- thermal ALD of Ir on Ir(111) from Ir(CH2CHCHCH2)Cp, then CH3CH2I, then H2, doses: 10 Pa for 2 s then 100 Pa for 10 s then 100 Pa for 10 s, with 5 s purges: a mean-field microkinetic model on optB88-vdW//rev-vdW-DF2 (worse than guessing on published processes) (remark: this model missed its lab check; the model has no sink for the precursor's carbon, so any that stays limits growth; no growth of Ir, with solid C favoured; that may be false, as this functional puts deposition too far uphill) net growth per cycle (GPC) of Ir at 100 °C 0.00 atoms/nm², net growth per cycle (GPC) of Ir at 200 °C 0.00 atoms/nm², net growth per cycle (GPC) of Ir at 300 °C 0.051 atoms/nm²
- thermal ALD of IrSi on Si-terminated IrSi(011) (axes b < a < c) from Ir(CH2CHCH2)(CO)3, then SiH4, then H2, doses: 10 Pa for 2 s then 100 Pa for 10 s then 100 Pa for 10 s, with 5 s purges: a mean-field microkinetic model on optB88-vdW//rev-vdW-DF2 (worse than guessing on published processes) (remark: this model missed its lab check; growth from the precursor alone may be false; the model has no sink for the precursor's carbon, so any that stays limits growth; unlimited, CVD-like growth from an endless supply of gas, off the film's composition, with solid C favoured) net growth per cycle (GPC) of Ir at 400 °C 640 atoms/nm², net growth per cycle (GPC) of Si at 400 °C 1100 atoms/nm²